Computed values

| Formula | System | Method | Remark | net atomic charge of that O from Bader analysis [e] |
|---|---|---|---|---|
| interstitial O in amorphous InGaZnO4 (cooled at 270 K/ps) | charge -1, with O bonded to Zn at 2.13 Å, In at 2.22 Å, Zn at 2.25 Å, In at 2.32 Å | DFT (r2SCAN) | a learned potential made the glass; a lower form of another sort isn't counted | -0.94 |